Simulation summary

- TaAuAl (space group #107): r2SCAN meta-GGA absorption cross section per unit volume of a small sphere in water from 400 to 700 nm 12 μm²/μm³, absorption cross section per unit volume of a small sphere in water from 700 to 1350 nm 4.2 μm²/μm³
- Co6Al5Si (space group Cmmm): r2SCAN meta-GGA resistivity–mean free path product along the worst axis 38.2 ×10⁻¹⁶ Ω m²
- SrPdSn$_{2}$ (space group #63): r2SCAN meta-GGA bulk modulus K 55 GPa
- RbYbF3 (space group Pm-3m): r2SCAN meta-GGA n(F 2p) per atom summed over filled states 5.6, occupied F 2p band centre relative to E$_{F}$ -8.29 eV